PBEsol+SOC gives the ordered MgS0.5Te0.5(11-20) surface [R3m] (10.6 Å film) a conduction band minimum below the vacuum level of 3.37 eV.
DFT (r2SCAN) gives the (110) surface of Y2AuP2O [C2/m] (11.5 Å film) a conduction band minimum below the vacuum level of 2.98 eV.
r2SCAN+D4+SOC predicts that the (11-20) surface of K2AgAuTe2 [P-6m2] (9.4 Å film) has a conduction band minimum below the vacuum level of 2.53 eV.
DFT (r2SCAN) gives the (100) surface of Ga3Al2As5 [I-4m2] (4.0 Å film) a conduction band minimum below the vacuum level of 3.61 eV.
hybrid DFT (HSE06) predicts that the (11-20) surface of Hg2Zn2SeTe3 [P3m1] (10.9 Å film) has a conduction band minimum below the vacuum level of 4.06 eV.
hybrid DFT (HSE06) gives the AgCuF3(001) surface [Pnma] (11.0 Å film) (remark: doubtful) a conduction band minimum below the vacuum level of 4.71 eV.
hybrid DFT (HSE06) gives the Cs4O4Ru(100) surface [I4/m] (4.3 Å film) (remark: not the ground state) a conduction band minimum below the vacuum level of 1.13 eV.
DFT (r2SCAN) predicts that the CdS2TeZn2(11-20) surface [P3m1] (4.1 Å film) has a conduction band minimum below the vacuum level of 3.28 eV.
DFT (r2SCAN) gives the Ca2HfO6Pb(010) surface [P2_1/c] (5.8 Å film) a conduction band minimum below the vacuum level of 3.71 eV.
hybrid DFT (HSE06) gives the (11-20) surface of CsKNa2Te2 [P-3m1] (10.7 Å film) a conduction band minimum below the vacuum level of 1.91 eV.
HSEsol gives a 2D sheet of AcBrFI [R3m] (2 layers) (remark: doubtful) a conduction band minimum below the vacuum level of 2.83 eV.
DFT-LDA predicts that a sheet of Sn3Pt2S10 [C2/m] (1 layer) has a conduction band minimum below the vacuum level of 4.93 eV.
DFT (r2SCAN) predicts that the F8Ni2Pt(001) surface [C2/m] (8.3 Å film) (remark: not the ground state) has a conduction band minimum below the vacuum level of 5.56 eV.
HISS gives the CrGe2LiO6(001) surface [C2/c] (10.2 Å film) a conduction band minimum below the vacuum level of 4.00 eV.
DFT (PBEsol) predicts that the Al2Ga2NP3(11-20) surface [R3m] (7.3 Å film) has a conduction band minimum below the vacuum level of 4.01 eV.
DFT (PBEsol) predicts that the (11-20) surface of SnGeSiO6 [P312] (7.2 Å film) (remark: doubtful: this method may have relaxed the cell to another structure than the given one) has a conduction band minimum below the vacuum level of 6.19 eV.